First-principles data

With hybrid DFT (HSE06), we obtain for Sr2CuPdO5 (Cmc21) a largest absolute integrated magnetization in any Cu atomic sphere of 0.65 μB and a largest absolute integrated magnetization in any O atomic sphere of 0.13 μB.

Calculations on SrNbSi2O7 (C2) with hybrid DFT (HSE06) yield a largest absolute integrated magnetization in any Nb atomic sphere of 0.47 μB.

With hybrid DFT (HSE06), we obtain for Rb2Mg3NbF12 (R-3m) a largest absolute integrated magnetization in any Nb atomic sphere of 0.49 μB.

With hybrid DFT (HSE06), we obtain for Pr3RuCl3 (Pnma) (remark: 4f moments left out) a largest absolute integrated magnetization in any Pr atomic sphere of 0.13 μB.

With hybrid DFT (HSE06), we obtain for W18O49 (P2/m) a largest absolute integrated magnetization in any W atomic sphere of 0.18 μB.

With hybrid DFT (HSE06), we obtain for Ba2GaIrO6 (Fm-3m) a largest absolute integrated magnetization in any Ir atomic sphere of 0.88 μB and a largest absolute integrated magnetization in any O atomic sphere of 0.12 μB.

Calculations on La7AgMn8O23 (Amm2) with hybrid DFT (HSE06) yield a largest absolute integrated magnetization in any Mn atomic sphere of 3.44 μB and a largest absolute integrated magnetization in any O atomic sphere of 0.19 μB.

With hybrid DFT (HSE06), we obtain for Tc2O3Cl4 (C2/m) a largest absolute integrated magnetization in any Tc atomic sphere of 0.84 μB and a largest absolute integrated magnetization in any Cl atomic sphere of 0.12 μB.

Calculations on KEuMnO3 (Cmcm) with hybrid DFT (HSE06) yield a largest absolute integrated magnetization in any Eu atomic sphere of 5.94 μB and a largest absolute integrated magnetization in any Mn atomic sphere of 3.78 μB.

With hybrid DFT (HSE06), we obtain for CuZnF6 (R-3) a largest absolute integrated magnetization in any Cu atomic sphere of 1.07 μB and a largest absolute integrated magnetization in any Zn atomic sphere of 0.14 μB.

With hybrid DFT (HSE06), we obtain for CaCrSi2O6 (C2/c) a largest absolute integrated magnetization in any Cr atomic sphere of 3.16 μB.

Calculations on Na3YbBr6 (C2) with hybrid DFT (HSE06) yield a largest absolute integrated magnetization in any Yb atomic sphere of 0.98 μB.

With hybrid DFT (HSE06), we obtain for CsCe2Cl6 (P-31m) a largest absolute integrated magnetization in any Ce atomic sphere of 1.28 μB.

With hybrid DFT (HSE06), we obtain for Mg14ZnMnO16 (Pmmm) a largest absolute integrated magnetization in any Mn atomic sphere of 4.15 μB.

Calculations on Cs2RbVBr6 (Fm-3m) with hybrid DFT (HSE06) yield a largest absolute integrated magnetization in any V atomic sphere of 1.83 μB.

Calculations on Ag2SiF7 (C2/c) with hybrid DFT (HSE06) yield a largest absolute integrated magnetization in any Ag atomic sphere of 0.34 μB.